At the rev-vdW-DF2 level, HBr adsorbed on the Si-terminated (112) surface of tetragonal WSi2 (remark: this method missed its lab check) shows an energy of adsorption (negative = exothermic) of -0.30 eV. According to rev-vdW-DF2, Ru(0001) with adsorbed CF4 has a change in zero-point energy upon adsorption of 0.02 eV, a net adsorbate charge (Bader partitioning of the electron density) of -0.05 e, a work function change upon adsorption at one adsorbate per 1.02 nm² of -0.09 eV and an ω_max of the adsorbate (harmonic) of 1189 cm-1.